Simulation summary

In-Ga-Zn oxide (amorphous, 10:1:1 metal atomic ratio), In atom (neighbours O at 2.04, 2.07, 2.13 and 2.53 Å; H at 1.84 Å; nearest metal In at 3.22 Å; 1.84 Å from the defect) at an O vacancy holding one H (charge +1; as H on metal; the missing O was bonded to 3 In and 1 Zn; nearest metals In at 2.1 Å, In at 2.2 Å, Zn at 2.4 Å, In at 2.8 Å and In at 3.4 Å) by LAK ΔSCF on r²SCAN geometries (remark: not checked against measurements; a learned potential made the glass; without the cell's charged background, about 0.2 eV higher per unit of positive charge) -> core-level In 3d binding-energy shift (relative to its element's mean in the defect-free film) 0.10 eV
amorphous InGaZnO4, In atom (neighbours O at 2.10, 2.10, 2.12, 2.21, 2.29 and 2.40 Å; nearest metal Ga at 2.90 Å), defect-free, quenched sample 5 by LAK ΔSCF on r²SCAN geometries (remark: not checked against measurements; a learned potential made the glass) -> core-level In 3d binding-energy shift (relative to its element's mean in the defect-free film) 0.01 eV
non-crystalline In-Ga oxide of metal composition In:Ga = 1:1, In atom (with a share of the trapped electrons; neighbours O at 2.14, 2.16, 2.30, 2.31 and 2.38 Å; nearest metal In at 3.02 Å; 3.11 Å from the defect) at interstitial H (charge -1; as a hydroxyl; nearest metals Ga at 2.4 Å, Ga at 2.4 Å, Ga at 2.6 Å, In at 2.9 Å and In at 3.1 Å) by r²SCAN ΔSCF (remark: not checked against measurements; a learned potential made the glass; it may ionize in a larger cell; metals trap two of the electrons, and in HSE06 such forms are almost never as stable as charge +1; includes a lasting rearrangement of the glass; without the cell's charged background, about 0.2 eV higher per unit of positive charge) -> core-level In 3d binding-energy shift (relative to its element's mean in the defect-free film) -0.08 eV
c-indium oxide, Hg substitutional on In, charge +1, on the In site with 6 O at 2.13 to 2.23 Å, atom: In with 6 O at 2.11 to 2.27 Å, 3.4 Å from the defect by r²SCAN ΔSCF (remark: such values missed their lab check, which had only other elements) -> core-level In 3d binding-energy shift (relative to the same site in the perfect crystal) 0.45 eV, core-level In 3d binding-energy shift (relative to the mean over In's sites in the perfect crystal) 0.46 eV, initial-state part of the In 3d shift (relative to the same site in the perfect crystal) 0.52 eV, final-state (screening) part of the In 3d shift (relative to the same site in the perfect crystal) -0.07 eV